(110)-oriented tetragonal ZnGeN₂ surface (space group I4̄2d), t_film = 4.8 Å / PBEsol / ionization potential 5.85 eV
ZrCu₂S₃, point defect Se_S (next to 2 Cu and 2 Zr) in a sheet, 1-in-18 replacement / HSE12 / ionization potential 6.18 eV
(001)-oriented orthorhombic Co₆Mn₅Si surface (space group Immm), t_film = 17.8 Å / r²SCAN / density of states within about 0.2 eV of the Fermi level 0.621 states/eV per atom / spin polarisation near the Fermi level 54.30 % / largest spin moment on one atom 3.705 μB
(110)-oriented monoclinic Mn₃Cd₂O₈ surface (space group C2/m), t_film = 10.0 Å / HISS (remark: not the ground state) / ionization potential 7.66 eV
(100)-oriented monoclinic Ag₆Pt₅ surface (space group C2/m), t_film = 9.1 Å / r²SCAN / work function 5.25 eV
orthorhombic As₅P (space group Aem2), isolated sheet, 1L / LDA (remark: doubtful) / electron affinity 3.75 eV
(100)-oriented monoclinic TaVC₂ surface (space group C2/m), t_film = 19.4 Å / r2SCAN+SOC (remark: doubtful: it includes the strain energy of another functional's geometry) / surface energy 1.48 J/m²
tetragonal MoWSi₂ (space group P4mm) / HSE06 / density of states within about 0.4 eV of the Fermi level 0.257 states/eV per atom
(110)-oriented cubic Zn₂ZrMg surface (space group Fm3̄m), t_film = 20.7 Å / HSE06 (remark: doubtful: it includes the strain energy of another functional's geometry) / surface energy 1.22 J/m²
monoclinic CdPbI₄ (space group C2/m), isolated sheet, 2L / rVV10 / cleavage energy 0.27 J/m²
Ta2Co6B (space group Fm-3m), C substituting for B, 1 in 4 / PBEsol / density of states within about 0.4 eV of the Fermi level 0.580 states/eV per atom / spin polarisation near the Fermi level -7.16 % / net spin moment of the cell 1.47 μB / largest spin moment on one atom 0.088 μB
(101̄0)-oriented hexagonal AuYbSb surface (space group P6₃mc), t_film = 4.0 Å / PBEsol (remark: doubtful: the average over energy may be far from the value at the Fermi level itself, and can even change the other way) / density of states within about 0.2 eV of the Fermi level 1.679 states/eV per atom